At the HSE06 hybrid DFT level, Pd substituting for Ge in GeS2 (I-42d) (1 in 10) shows a calculated widest gap near the Fermi level of 1.421 eV, a calculated gap between filled and empty levels of 0.938 eV, a net spin moment of the cell of 2 μB and a largest spin moment on one atom of 0.525 μB. When undoped GeS2 (phase not stated) is measured, the band gap is 3.4 eV.
At the r²SCAN+D3(BJ) level, Hf3TiBi4 (Pmmn) shows a lattice constant a of 5.232 Å, a lattice constant b of 10.42 Å and a lattice constant c of 7.640 Å.
At the SevenNet-0 (machine-learned potential) level, Mo₄Ni₃ (#191) shows an elastic constant C44 of 56.69 GPa and a Poisson's ratio (Hill average) of 0.363.
According to r2SCAN meta-GGA, a (110) film of Fe4IrAl5 (about 8 Å thick, with Zn for the outermost Al) (remark: doubtful) has a work function of 4.62 eV.